DFT results

DFT-LDA run on TaRhCoZn in I-4m2, at 5 GPa finished: density of states within about 0.2 eV of the Fermi energy = 0.362 states/eV per atom, mean carrier speed at the Fermi energy = 5.184 10⁵ m/s
DFT-LDA run on monoclinic Nb2TaMo in C2/m finished: density of states within about 0.2 eV of the Fermi energy = 1.071 states/eV per atom, mean carrier speed at the Fermi energy = 5.616 10⁵ m/s
PBEsol+SOC run on cubic ScTiW4 in F-43m finished: density of states within about 0.2 eV of the Fermi energy = 0.711 states/eV per atom
optB88-vdW run on orthorhombic Ag2InSn in Amm2 finished: density of states within about 0.2 eV of the Fermi energy = 0.326 states/eV per atom, mean carrier speed at the Fermi energy = 9.742 10⁵ m/s
N12 run on orthorhombic gallium trihydride (GaH3) in Immm finished: density of states within about 0.2 eV of the Fermi energy = 0.145 states/eV per atom
DFT-LDA run on hexagonal La2CuSi3 in P-6m2 finished: density of states within about 0.2 eV of the Fermi energy = 0.580 states/eV per atom
r2SCAN+D3(BJ) run on hexagonal vanadium diselenide (VSe2) in P63mc, lattice fixed to that of VS2 finished: density of states within about 0.2 eV of the Fermi energy = 0.720 states/eV per atom
OFR2 run on YRuIr in Imma, +3% biaxial strain in the (001) plane finished: density of states within about 0.2 eV of the Fermi energy = 1.027 states/eV per atom
WC run on face-centered cubic platinum, uniaxial ε_[001] = +3%, ε_⊥ = 0 finished: density of states within about 0.2 eV of the Fermi energy = 1.890 states/eV per atom, mean carrier speed at the Fermi energy = 4.074 10⁵ m/s, Drude ħω_p (rms average over x, y and z) = 8.537 eV, ω_p (basal plane) = 8.550 eV, ħω_p,c = 8.510 eV, product of resistivity and electron mean free path, averaged over directions = 3.585 10⁻¹⁶ Ω m²; vs measured: unstrained Pt (Fm-3m): plasma energy = 5.1 eV, plasma energy = 6.6 eV (300 K, infrared Drude fit)
optPBE-vdW run on cubic IrPdCuGa in F-43m finished: density of states within about 0.2 eV of the Fermi energy = 0.371 states/eV per atom, mean carrier speed at the Fermi energy = 5.488 10⁵ m/s
MS-PBEl run on Rh2Ga2Sn in P-3m1 finished: density of states within about 0.2 eV of the Fermi energy = 0.520 states/eV per atom
HSEsol run on cubic AuAgCuZn in F-43m finished: density of states within about 0.2 eV of the Fermi energy = 0.231 states/eV per atom, mean carrier speed at the Fermi energy = 15.13 10⁵ m/s